Q: What does r²SCAN+rVV10 give for rhombohedral CaGa2As2(11-20) covered by face-centered cubic Au(110) (remark: this method failed a lab check: work of separation)?
A: The work of separation is 1.66 J/m².

Q: What does r²SCAN+rVV10 give for R-3c AlF3(10-14) on Pm-3m KZnF3(110)?
A: The work of separation is 1.50 J/m², the shortest distance across is 1.78 Å and the interface dipole is 3.24 eV.

Q: What does r²SCAN+rVV10 with HSE06 band edges give for a film of sulvanite-type Cu3VSe4(110) on hexagonal WS2(0001)?
A: The valence offset (film less substrate) is 0.772 eV and the conduction offset (film less substrate) is 0.965 eV.

Q: What does r²SCAN with HSE06 band edges give for Ge(110) with a LaGe overlayer?
A: The electron barrier is 0.650 eV and the hole barrier is 0.00294 eV.